formula & space group & system & functional & remark & highest stable charge state [e] & lowest stable defect charge state [e] \\
\hline
Zn$_{4}$SeS$_{3}$ & No. 215 & F$_{i}$ defect, alloy with an ordered atomic arrangement & r2SCAN with HSE06 band edges & a lower state may be missing & 1 & -1 \\
rhombohedral LaAlO$_{3}$ & - & Ar$_{i}$ defect & HSE06 & the carriers may be the host's own; a lower state may be missing; this method missed its lab check & 2 & 0.00 \\
GaAlSb$_{2}$ & No. 115 & Sr$_{Ga}$ defect, alloy with an ordered atomic arrangement & r2SCAN+rVV10 with HSE06 band edges & a further charge may be stable; this method missed its lab check & 0.00 & -1 \\
cubic Sc$_{2}$O$_{3}$ & No. 206 & Ag$_{Sc}$ defect, 8a site, CN = 6 (O), d$_{avg}$ = 2.12 Å & r2SCAN with HSE06 band edges & - & 2 & -2 \\